Calculations on a neutral vacant Pb site (next to 2 S, 3 Se and 1 Te) in Pb6 S2 Se3 Te1 (P$\bar{1}$) (36-atom supercell, referenced to the pure elements) with DFT-r2SCAN yield a defect formation energy of 2.3 eV.
With DFT-r2SCAN, we obtain for a neutral Ga interstitial in Ga1 Sr4 Zn3 (Pmm2) (32-atom supercell, referenced to the pure elements) a defect formation energy of 0.1 eV.
Calculations on a neutral Cu-on-Ca antisite (15-fold site) in Ca3 Cu8 Ga3 (P$\bar{1}$) (28-atom supercell, referenced to the pure elements) with DFT-PBEsol yield a defect formation energy of 1.7 eV.
With BEEF-vdW, we obtain for a neutral Bi-on-Te antisite (site 1 of 2) in Bi1 Ge2 Te3 Y6 (C2/m) (36-atom supercell, referenced to the pure elements) (remark: doubtful: it includes the strain energy of another functional's geometry) a defect formation energy of 1.2 eV.
With MACE-MPA-0 (machine-learned potential), we obtain for a neutral O interstitial in Ag1 Pt3 (C2/m) (silver-rich, 36 atoms/cell) a defect formation energy of 1.1 eV.
With DFT-HSE06, we obtain for a neutral Si-on-Al antisite in Al4 Ca1 Ir1 Si2 (P4/mmm) (32-atom supercell, referenced to the pure elements) (remark: doubtful: it includes the strain energy of another functional's geometry) a defect formation energy of 0.7 eV.
With PET-MAD-S 1.6 (machine-learned potential), we obtain for a neutral Ir-on-W antisite (site 3 of 5) in W5MoIr5Cu (Pm) (24-atom cell, from the pure elements) a defect formation energy of -0.2 eV.
Calculations on a neutral Cu vacancy in CaAuCu4 (F-43m) (24-atom cell, from the pure elements) with SevenNet-l3i5 (machine-learned potential) yield a defect formation energy of 0.6 eV.
With DFT-PBEsol, we obtain for a neutral vacant Bi site in indium bismuthide (I4/m) (indium-rich, 24 atoms/cell) a defect formation energy of 0.7 eV.
With PET-OMat-S (machine-learned potential), we obtain for a neutral vacant Sc site in rock-salt scandium nitride (Fm$\bar{3}$m) (scandium-rich, 32 atoms/cell) a defect formation energy of 8.9 eV.
Calculations on a neutral vacant Pt site (next to 1 Au and 11 Pt) in Au1 Pt8 (I4/mmm) (platinum-rich, 27 atoms/cell) with DFT-r2SCAN yield a defect formation energy of 0.8 eV.
Calculations on a neutral vacant N site (site 2 of 3) in C1 Hf2 Mo4 N5 (C2) (36-atom supercell, referenced to the pure elements) with PET-MAD-S 1.6 (machine-learned potential) yield a defect formation energy of 3.0 eV.
With vdW-DF-cx, we obtain for a neutral Ge-on-Fe antisite (site 2 of 2) in Fe6 Ga1 Ge1 (P$\bar{6}$m2) (24-atom supercell, referenced to the pure elements) (remark: doubtful: it includes the strain energy of another functional's geometry) a defect formation energy of 0.6 eV.
Calculations on a neutral vacant Ni site (site 1 of 3) in Ni7 Ti1 (P$\bar{6}$m2) (nickel-rich, 24 atoms/cell) with DFT-PBEsol yield a defect formation energy of 2.0 eV.
Calculations on a neutral vacant P site (site 1 of 3) in Al1 B2 In1 P4 (Pmm2) (32-atom supercell, referenced to the pure elements) with DFT-r2SCAN yield a defect formation energy of 2.6 eV.
With DFT-PBEsol, we obtain for a neutral vacant Mg site (site 1 of 4) in Cd1 Mg2 O4 Zn1 (Pm) (32-atom supercell, referenced to the pure elements) a defect formation energy of 8.3 eV.
Calculations on a neutral vacant Cr site in Cr1 Ta4 W1 (P4/mmm) (24-atom supercell, referenced to the pure elements) with r2SCAN+rVV10 yield a defect formation energy of 2.3 eV.
With DFT-r2SCAN, we obtain for a neutral In-on-Sr antisite (13-fold site) in Ag1 In1 Sr6 (C2/m) (32-atom supercell, referenced to the pure elements) a defect formation energy of 0.3 eV.
With PET-OMat-S (machine-learned potential), we obtain for a neutral Pt vacancy (4-fold site) in YPt2Ge2 (P4/nmm) (30-atom cell, from the pure elements) a defect formation energy of 1.1 eV.
Calculations on a neutral Zn vacancy in Hf2ZnC (R-3m) (28-atom cell, from the pure elements) with r2SCAN+SOC (remark: doubtful: it includes the strain energy of another functional's geometry) yield a defect formation energy of 1.6 eV.
Calculations on a neutral N vacancy (site 3 of 4) in V2W3CN4 (P3m1) (40-atom cell, from the pure elements) with BEEF-vdW (remark: doubtful: it includes the strain energy of another functional's geometry) yield a defect formation energy of -0.1 eV.
With optB86b-vdW, we obtain for a neutral Au vacancy in Sr2Pt3AuSi4 (P-4m2) (40-atom cell, from the pure elements) (remark: doubtful: it includes the strain energy of another functional's geometry) a defect formation energy of 1.1 eV.
With DFT-HSE06, we obtain for a neutral vacant N site (site 2 of 6) in Al5 Ga2 In1 N8 (Pmm2) (32-atom supercell, referenced to the pure elements) (remark: doubtful: it includes the strain energy of another functional's geometry) a defect formation energy of 4.7 eV.
Calculations on a neutral vacant Sc site in Ca1 Cu1 Sc1 Se3 (P2$_1$/m) (24-atom supercell, referenced to the pure elements) with DFT-r2SCAN yield a defect formation energy of 6.7 eV.